According to ωB97M-V//ωB97X-D3(BJ), the gas-phase dissociation ZrMe4⁻ → ZrMe3 + CH3⁻ (remark: not checked against measurements) has a dissociation energy D_0 of 3.24 eV.
According to optB88-vdW//r2SCAN+rVV10, the reaction MoO2Br2 → MoOBr2* + O* on bare TiSi₂(001) in the C54 phase (1.57 nm² of surface per supercell) (remark: not checked against measurements; other bonds change too; the slab has a lower form) has a reaction energy before product desorption, relative to the separated reactants of -5.36 eV.